## amorphous InGaZnO4 of low density (5.24 g/cm³), O atom (of a hydroxyl; neighbours Zn at 2.08 Å (which has 4 O), In at 2.21 Å (6 O), In at 2.47 Å (6 O); H at 0.976 Å; 0.98 Å from the defect) at an O vacancy holding two H (charge +2; as one H on metal and a hydroxyl; the missing O was bonded to 1 In, 1 Ga and 1 Zn; nearest metals Ga at 1.6 Å, Zn at 2.0 Å, Zn at 3.0 Å, In at 3.0 Å and In at 3.6 Å)
r2SCAN meta-GGA results
remark: not checked against measurements; a learned potential made the glass; without the cell's charged background, about 0.2 eV higher per unit of positive charge; with the core hole its sign may differ
initial-state contribution to the O 1s binding energy shift from the average over O atoms in the defect-free film: 1.27 eV
O 1s binding energy shift without final-state effects, relative to the same atom in the absence of the defect: 1.53 eV

## gallium zinc oxide (amorphous, 1 Ga per 5 Zn), Zn atom (neighbours O at 1.96 and 1.96 Å; H at 1.62 and 1.72 Å; nearest metal Zn at 2.75 Å; 1.62 Å from the defect) at an O vacancy holding two H (charge 0; as two H on metals; the missing O was bonded to 4 Zn; nearest metals Zn at 1.7 Å, Zn at 1.8 Å, Zn at 2.8 Å, Zn at 2.9 Å and Zn at 3.7 Å)
LAK ΔSCF on r2SCAN geometries results
remark: not checked against measurements; a learned potential made the glass
Zn 2p core-level binding energy shift relative to the Zn average in the defect-free film: 0.56 eV

## diamond cubic Si (space group Fd-3m, No. 227), substitutional vanadium impurity, in its lowest form at each charge
DD-r2SCAN results
principal value of the isotropic elastic dipole tensor, P, for q = -1 and EF = E_VBM (positive = expansive): 3.9 eV

## CH3CO adsorbate on Rh(211)
optB88-vdW//rev-vdW-DF2 results
remark: the same calculation in rev-vdW-DF2 missed its lab check
formation energy E_f with respect to gaseous CH4, H2O and H2: 1.14 eV

## charge-compensated Fe-doped tetragonal HfO2 (P42/nmc) with Fe on 18.8% of cation sites and vacancies on 4.69% of O sites, stress-free, one quasi-random Hf26Fe6O61 cell
DFT (PBEsol) results
remark: not checked against measurements; the tetragonal cell is distorted, and is tetragonal only on average
min(apc, bpc, cpc): 5.022 Å
intermediate pseudocubic lattice constant: 5.057 Å
length of the longest pseudocubic cell edge: 5.113 Å

## rock salt-type GaN:Mg,Zr (4.17% Mg, 4.17% Zr, relative to all cations), stress-free, one quasi-random Ga44Mg2Zr2N48 cell
r2SCAN+rVV10 results
effective number of nearest neighbors of N: 5.9
mean bond length around N: 2.115 Å

## anatase TiO2 with 2 Nd for Ti and 1 O vacancy in 16 formula units, lowest arrangement found, stress-free, space group P1, the ideal anatase cell's axes a ≤ b, single domain at 0 K and fixed strain
DFT (PBEsol) results
remark: the same calculation in r2SCAN+rVV10 missed its lab check; functionals disagree over twofold along one direction; the cell is polar, so this may be a frozen ferroelectric's response
mean zero-frequency dielectric permittivity ε(0): 36.9
static dielectric constant ε0 in the a direction: 35.9
static dielectric constant along b: 51.1
zero-frequency relative permittivity for E ∥ c: 23.8

## surface step Ir(CH2CHCH2)2* + O* → Ir(CH2CHCH2)(CH2CCH2)* + OH* on the (111) face of iridium
rev-vdW-DF2 results
remark: this method puts whole depositions too far uphill
reaction energy relative to isolated adsorbed species, without coadsorbate interactions: -0.03 eV

## a 6-atom Mo cluster on bare monoclinic HfO2(-111), lowest form found, unreacted with the surface
rev-vdW-DF2 results
remark: the same calculation in r2SCAN+rVV10 missed its lab check
energy per metal atom referenced to the bulk phase of the metal: 2.17 eV
binding energy per atom relative to free atoms (positive = bound): 4.59 eV
fragmentation energy into adsorbed clusters of 4 and 2 atoms: 3.42 eV
fragmentation energy into adsorbed clusters of 3 and 3 atoms: 3.85 eV

## solution-phase reaction SiH(OH)(NH2)(SiH3) + H2O2 → Si(OH)2(NH2)(SiH3) + H2O (solvent: water), undissociated molecules at 1 mol/L in pure water, no explicit solvent
r2SCAN-D4/SMD//B3LYP-D4 results
remark: checked against only a few measurements
ΔG of reaction (25 °C): -442.2 kJ/mol

## Ni1 Si1 (space group Pnma, No. 62), Zn at the Si position (ZnSi), rich limits set by the pure elements or spontaneous vacancies, ignoring other compounds
optB86b-vdW on r2SCAN geometries results
remark: not checked against measurements
dissolution energy of Zn from bulk Zn (Ni-rich): -0.51 eV
dissolution energy of Zn from bulk Zn (Si-rich): 0.47 eV

## H-terminated Si0.5Ge0.5(100)-(2×1) (one H per dimer atom), band of the Ge-H stretch of GeH bonded to three Si (one mode per cell) at the reacting site after the step Si-H* + MoO2Cl2 → Si-MoO2Cl* + HCl, 1.2 nm² cell
rev-vdW-DF2 results
remark: one random arrangement of the alloy; the product may have lower forms
harmonic normal-mode frequency: 2005 1/cm